triclinic BiPS in P1, no. 1 by r2SCAN+D3(BJ) (remark: doubtful: the cells may differ in a second way, such as a distortion that only some of them made, so their differences needn't come from the stated change) → highest zone-center phonon frequency of the computed cell 462.0 cm^-1
tetragonal InRu2Y3 in P4/mmm, no. 123, (110) biaxial strain, ε = +2% by PBEsol+DMFT → maximum long-time d-shell magnetic moment in the paramagnetic phase 0.084 μB, maximum instantaneous local moment of a d shell 1.462 μB, quasiparticle mass enhancement factor m*/m_b 1.082
4H-Ag in P63/mmc, no. 194, (0001) biaxial strain, ε = +2% by HSE → calculated VBM–CBM gap 0.00 eV; vs measured: unstrained Ag (phase not stated): band gap 0 eV (a metal, no gap)
monoclinic CaO6TaV in Cm, no. 8 by DFT-LDA (remark: doubtful: it includes the strain energy of another functional's geometry) → ΔE_mix vs. C2/m CaV2O6 and C2/m CaTa2O6 7.721 meV/atom
cubic CuInNiTi in F-43m, no. 216 by SCAN+rVV10 → average volume per atom 14.1 Å3/atom
In3GaO6 in Cmc21, at 12 GPa by r²SCAN → calculated minimum direct band gap 1.625 eV
chalcopyrite BeN2Si by HLE17 → calculated minimum direct band gap 4.725 eV
V2In in I4/mmm, -2% biaxial strain in the (001) plane by r²SCAN → strain component in the direction normal to (001) 1.817 %
orthorhombic Cu2Ge2Zr in Fmmm, no. 69 by DFT-LDA → near-Fermi-level density of states (DOS, window half-width ≈ 0.4 eV) 0.310 states/eV per atom
MgTlBi in F-43m by HSEsol → calculated minimum direct band gap 0.577 eV, directionally averaged hole effective mass (harmonic mean) 0.097 m_e
tetragonal Cu2FeGeSe4 in I-42m, no. 121 by PET-OMat-S (machine-learned potential) → average volume per atom 22.2 Å3/atom
cubic AlCuNiZr in F-43m, no. 216 by HSE → near-Fermi-level density of states (DOS, window half-width ≈ 0.2 eV) 0.279 states/eV per atom, average band velocity magnitude at E_F 5.142 10⁵ m/s